Relaxed structures from a DFT study of AlH3(N(CH3)3) adsorbed on Al-terminated RuAl(100) precovered with 5.6 Cl per nm²

They can include metastable forms and reference structures, such as a clean host or a free molecule. Learned potentials proposed many of the starting structures, and made any amorphous part.

A slab (Al49C3Cl6H12NRu36), relaxed in rev-vdW-DF2 with the first 48 atoms held:
107
Lattice="10.7907 0 0 -4.1503 9.9606 0 0 0 27.5" pbc="T T F"
Al 0 0 6
Al 4.15 0.83 6
Al 8.3 1.66 6
Al 1.66 2.49 6
Al 5.81 3.32 6
Al -0.83 4.15 6
Al 3.32 4.98 6
Al 7.471 5.81 6
Al 0.83 6.64 6
Al 4.98 7.471 6
Al -1.66 8.3 6
Al 2.49 9.131 6
Ru 2.075 0.415 7.496
Ru 6.225 1.245 7.496
Ru -0.415 2.075 7.496
Ru 3.735 2.905 7.496
Ru 7.886 3.735 7.496
Ru 1.245 4.565 7.496
Ru 5.395 5.395 7.496
Ru -1.245 6.225 7.496
Ru 2.905 7.056 7.496
Ru 7.055 7.886 7.496
Ru 0.415 8.716 7.496
Ru 4.565 9.546 7.496
Al 0 0 8.993
Al 4.15 0.83 8.993
Al 8.3 1.66 8.993
Al 1.66 2.49 8.993
Al 5.81 3.32 8.993
Al -0.83 4.15 8.993
Al 3.32 4.98 8.993
Al 7.471 5.81 8.993
Al 0.83 6.64 8.993
Al 4.98 7.471 8.993
Al -1.66 8.3 8.993
Al 2.49 9.131 8.993
Ru 2.075 0.415 10.489
Ru 6.225 1.245 10.489
Ru -0.415 2.075 10.489
Ru 3.735 2.905 10.489
Ru 7.886 3.735 10.489
Ru 1.245 4.565 10.489
Ru 5.395 5.395 10.489
Ru -1.245 6.225 10.489
Ru 2.905 7.056 10.489
Ru 7.055 7.886 10.489
Ru 0.415 8.716 10.489
Ru 4.565 9.546 10.489
Al 10.766 0 11.957
Al 4.191 0.832 11.998
Al 8.292 1.644 11.99
Al 1.682 2.532 11.97
Al 5.801 3.283 11.977
Al -0.835 4.171 11.988
Al 3.285 4.979 11.997
Al 7.489 5.803 11.965
Al 0.819 6.662 12.026
Al 4.933 7.483 11.994
Al -1.611 8.28 11.989
Al 2.5 9.114 12.03
Ru 2.09 0.432 13.413
Ru 5.375 5.374 13.441
Ru 7.057 7.887 13.408
Ru 6.263 1.216 13.548
Ru -0.404 2.054 13.454
Ru 7.876 3.756 13.484
Ru 1.201 4.595 13.528
Ru 3.75 2.907 13.583
Ru -1.276 6.228 13.617
Ru 2.892 7.058 13.611
Ru 0.427 8.711 13.614
Ru 4.595 9.543 13.609
Al 1.617 2.503 14.798
Al 5.859 3.303 14.846
Al 4.154 0.825 14.903
Al 8.352 1.711 14.892
Al -0.862 4.092 14.903
Al 3.286 4.978 14.901
Al 7.385 5.849 14.857
Al 5.023 7.42 14.888
Al -1.711 8.363 14.871
Al -4.07 9.935 14.851
Al 0.801 6.621 15.049
Al 2.522 9.144 15.052
H 1.848 2.531 16.48
H 3.892 1.153 16.606
H 3.279 4.583 16.609
Al 3.526 2.859 16.738
Cl 6.067 6.601 16.847
Cl 9.245 2.899 16.881
Cl -2.838 9.345 16.852
Cl 5.801 3.195 17.171
Cl 0.588 6.347 17.229
Cl 2.717 9.373 17.225
H 1.23 1.828 18.52
H 1.111 3.614 18.477
N 3.079 2.857 18.766
H 3.052 4.975 18.922
H 3.357 0.762 18.965
C 1.603 2.76 18.961
H 4.814 1.741 19.293
H 4.626 4.219 19.312
C 3.727 1.688 19.424
C 3.539 4.121 19.41
H 1.381 2.772 20.04
H 3.483 1.688 20.499
H 3.265 4.105 20.478

A slab (Al49C3Cl6H12NRu36), relaxed in rev-vdW-DF2 with the first 48 atoms held:
107
Lattice="10.7907 0 0 -4.1503 9.9606 0 0 0 27.5" pbc="T T F"
Al 0 0 6
Al 4.15 0.83 6
Al 8.3 1.66 6
Al 1.66 2.49 6
Al 5.81 3.32 6
Al -0.83 4.15 6
Al 3.32 4.98 6
Al 7.471 5.81 6
Al 0.83 6.64 6
Al 4.98 7.471 6
Al -1.66 8.3 6
Al 2.49 9.131 6
Ru 2.075 0.415 7.496
Ru 6.225 1.245 7.496
Ru -0.415 2.075 7.496
Ru 3.735 2.905 7.496
Ru 7.886 3.735 7.496
Ru 1.245 4.565 7.496
Ru 5.395 5.395 7.496
Ru -1.245 6.225 7.496
Ru 2.905 7.056 7.496
Ru 7.055 7.886 7.496
Ru 0.415 8.716 7.496
Ru 4.565 9.546 7.496
Al 0 0 8.993
Al 4.15 0.83 8.993
Al 8.3 1.66 8.993
Al 1.66 2.49 8.993
Al 5.81 3.32 8.993
Al -0.83 4.15 8.993
Al 3.32 4.98 8.993
Al 7.471 5.81 8.993
Al 0.83 6.64 8.993
Al 4.98 7.471 8.993
Al -1.66 8.3 8.993
Al 2.49 9.131 8.993
Ru 2.075 0.415 10.489
Ru 6.225 1.245 10.489
Ru -0.415 2.075 10.489
Ru 3.735 2.905 10.489
Ru 7.886 3.735 10.489
Ru 1.245 4.565 10.489
Ru 5.395 5.395 10.489
Ru -1.245 6.225 10.489
Ru 2.905 7.056 10.489
Ru 7.055 7.886 10.489
Ru 0.415 8.716 10.489
Ru 4.565 9.546 10.489
Al 4.161 0.828 11.99
Al 8.305 1.667 11.982
Al 1.683 2.477 11.969
Al 5.789 3.313 11.978
Al -0.854 4.151 11.982
Al 3.312 4.987 11.98
Al 7.475 5.844 12.002
Al 0.81 6.628 11.987
Al 5.017 7.481 11.993
Al -1.651 8.277 12.006
Al 2.483 9.171 11.984
Al 6.632 9.924 11.986
Ru 2.898 7.098 13.449
Ru 2.059 0.408 13.5
Ru -0.373 2.056 13.48
Ru 3.722 2.939 13.523
Ru 7.834 3.75 13.484
Ru 1.217 4.508 13.493
Ru 5.378 5.372 13.523
Ru 4.545 9.575 13.532
Ru 6.253 1.289 13.552
Ru -1.218 6.187 13.59
Ru 7.081 7.889 13.6
Ru 0.459 8.692 13.551
Al 4.149 0.842 14.759
Al 4.941 7.463 14.819
Al 8.353 1.724 14.898
Al -0.887 4.072 14.892
Al 3.257 5.037 14.869
Al 7.456 5.802 14.909
Al 0.897 6.579 14.895
Al -1.593 8.308 14.88
Al 6.613 9.953 14.917
Al 1.697 2.446 14.976
Al 5.759 3.335 15.007
Al 2.502 9.186 14.992
H 5.182 7.499 16.496
H 7.286 6.131 16.62
H 6.547 9.547 16.63
Al 6.86 7.824 16.747
Cl 9.136 2.92 16.865
Cl 2.059 5.822 16.853
Cl 1.879 2.183 17.14
Cl 5.561 3.465 17.187
Cl -1.656 8.33 17.199
Cl 2.52 9.403 17.181
H 4.984 6.114 18.473
H 4.321 7.78 18.494
N 6.435 7.643 18.773
C 5.054 7.102 18.949
H 5.775 9.654 18.946
H 7.335 5.728 18.951
H -3.277 9.409 19.279
C 7.376 6.706 19.45
H -2.394 7.098 19.403
C 6.51 8.986 19.414
H 4.844 7.003 20.027
H 7.076 6.591 20.503
H 6.288 8.894 20.489

A slab (Al49C3Cl6H12NRu36), relaxed in rev-vdW-DF2 with the first 48 atoms held:
107
Lattice="10.7907 0 0 -4.1503 9.9606 0 0 0 27.5" pbc="T T F"
Al 0 0 6
Al 4.15 0.83 6
Al 8.3 1.66 6
Al 1.66 2.49 6
Al 5.81 3.32 6
Al -0.83 4.15 6
Al 3.32 4.98 6
Al 7.471 5.81 6
Al 0.83 6.64 6
Al 4.98 7.471 6
Al -1.66 8.3 6
Al 2.49 9.131 6
Ru 2.075 0.415 7.496
Ru 6.225 1.245 7.496
Ru -0.415 2.075 7.496
Ru 3.735 2.905 7.496
Ru 7.886 3.735 7.496
Ru 1.245 4.565 7.496
Ru 5.395 5.395 7.496
Ru -1.245 6.225 7.496
Ru 2.905 7.056 7.496
Ru 7.055 7.886 7.496
Ru 0.415 8.716 7.496
Ru 4.565 9.546 7.496
Al 0 0 8.993
Al 4.15 0.83 8.993
Al 8.3 1.66 8.993
Al 1.66 2.49 8.993
Al 5.81 3.32 8.993
Al -0.83 4.15 8.993
Al 3.32 4.98 8.993
Al 7.471 5.81 8.993
Al 0.83 6.64 8.993
Al 4.98 7.471 8.993
Al -1.66 8.3 8.993
Al 2.49 9.131 8.993
Ru 2.075 0.415 10.489
Ru 6.225 1.245 10.489
Ru -0.415 2.075 10.489
Ru 3.735 2.905 10.489
Ru 7.886 3.735 10.489
Ru 1.245 4.565 10.489
Ru 5.395 5.395 10.489
Ru -1.245 6.225 10.489
Ru 2.905 7.056 10.489
Ru 7.055 7.886 10.489
Ru 0.415 8.716 10.489
Ru 4.565 9.546 10.489
Al 10.78 0.011 11.977
Al 4.153 0.858 11.981
Al 8.279 1.648 12.006
Al 1.665 2.498 11.978
Al 5.832 3.286 11.985
Al -0.824 4.133 11.978
Al 3.279 5.003 11.993
Al 7.443 5.811 11.974
Al 0.843 6.64 11.997
Al 4.966 7.467 12.001
Al -1.639 8.291 11.967
Al 2.532 9.134 12.002
Ru 2.067 0.376 13.509
Ru -0.415 2.074 13.502
Ru 3.745 2.951 13.507
Ru 7.896 3.77 13.527
Ru 5.352 5.36 13.475
Ru -1.279 6.183 13.482
Ru 7.092 7.915 13.485
Ru 0.448 8.74 13.458
Ru 6.209 1.225 13.598
Ru 1.21 4.596 13.553
Ru 2.903 7.053 13.623
Ru 4.608 9.516 13.562
Al 4.084 0.859 14.845
Al 8.335 1.668 14.847
Al 1.661 2.491 14.752
Al 5.84 3.326 14.899
Al 7.396 5.838 14.879
Al 0.754 6.69 14.898
Al 5.061 7.416 14.888
Al -1.582 8.256 14.861
Al 2.533 9.128 14.94
Al 0.022 0.03 14.984
Al -0.841 4.114 14.994
Al 3.273 4.965 15.015
H 8.056 1.611 16.524
H 6.041 3.014 16.603
H 2.5 9.522 16.665
Al 6.383 1.302 16.764
Cl -0.428 7.508 16.842
Cl 6.373 6.546 16.867
Cl 0.307 0.163 17.157
Cl 4.083 0.992 17.155
Cl -0.927 4.047 17.184
Cl 3.15 4.859 17.199
H 8.817 1.923 18.512
H 8.528 0.165 18.608
N 6.777 1.361 18.8
H 7.005 3.473 18.808
C 8.237 1.141 19.016
H 5.341 2.899 19.132
H 2.085 9.29 19.11
C 6.406 2.708 19.32
H 4.969 0.512 19.546
C 6.045 0.312 19.562
H 8.45 1.164 20.097
H 6.606 2.752 20.403
H 6.399 0.308 20.605

A slab (Al48Cl6Ru36), relaxed in rev-vdW-DF2 with the first 48 atoms held:
90
Lattice="10.7907 0 0 -4.1503 9.9606 0 0 0 27.5" pbc="T T F"
Al 0 0 6
Al 4.15 0.83 6
Al 8.3 1.66 6
Al 1.66 2.49 6
Al 5.81 3.32 6
Al -0.83 4.15 6
Al 3.32 4.98 6
Al 7.471 5.81 6
Al 0.83 6.64 6
Al 4.98 7.471 6
Al -1.66 8.3 6
Al 2.49 9.131 6
Ru 2.075 0.415 7.496
Ru 6.225 1.245 7.496
Ru -0.415 2.075 7.496
Ru 3.735 2.905 7.496
Ru 7.886 3.735 7.496
Ru 1.245 4.565 7.496
Ru 5.395 5.395 7.496
Ru -1.245 6.225 7.496
Ru 2.905 7.056 7.496
Ru 7.055 7.886 7.496
Ru 0.415 8.716 7.496
Ru 4.565 9.546 7.496
Al 0 0 8.993
Al 4.15 0.83 8.993
Al 8.3 1.66 8.993
Al 1.66 2.49 8.993
Al 5.81 3.32 8.993
Al -0.83 4.15 8.993
Al 3.32 4.98 8.993
Al 7.471 5.81 8.993
Al 0.83 6.64 8.993
Al 4.98 7.471 8.993
Al -1.66 8.3 8.993
Al 2.49 9.131 8.993
Ru 2.075 0.415 10.489
Ru 6.225 1.245 10.489
Ru -0.415 2.075 10.489
Ru 3.735 2.905 10.489
Ru 7.886 3.735 10.489
Ru 1.245 4.565 10.489
Ru 5.395 5.395 10.489
Ru -1.245 6.225 10.489
Ru 2.905 7.056 10.489
Ru 7.055 7.886 10.489
Ru 0.415 8.716 10.489
Ru 4.565 9.546 10.489
Al 4.172 0.826 11.997
Al 8.3 1.651 11.979
Al 1.688 2.476 11.974
Al 5.781 3.315 11.984
Al -0.852 4.168 11.977
Al 3.309 4.986 11.989
Al 7.474 5.825 11.98
Al 0.819 6.635 11.997
Al 4.998 7.477 11.975
Al -1.634 8.277 12.005
Al 2.476 9.163 12.002
Al 6.632 9.946 11.964
Ru 2.085 0.39 13.496
Ru -0.383 2.086 13.459
Ru 3.72 2.935 13.538
Ru 7.84 3.728 13.465
Ru 1.21 4.512 13.5
Ru 5.364 5.38 13.544
Ru 2.904 7.092 13.475
Ru 7.087 7.892 13.519
Ru 6.255 1.285 13.568
Ru -1.212 6.207 13.598
Ru 0.436 8.686 13.585
Ru 4.545 9.571 13.552
Al 0.005 0.013 14.773
Al 4.154 0.842 14.79
Al 7.464 5.801 14.779
Al 4.991 7.481 14.77
Al 8.355 1.723 14.919
Al -0.894 4.086 14.901
Al 3.241 5.02 14.908
Al 0.898 6.581 14.932
Al 1.689 2.44 14.968
Al 5.763 3.327 15.012
Al -1.637 8.29 15.02
Al 2.486 9.179 15.015
Cl 9.135 2.927 16.837
Cl 2.065 5.785 16.85
Cl 1.832 2.099 17.104
Cl 5.592 3.569 17.157
Cl -1.704 8.181 17.182
Cl 2.651 9.367 17.168
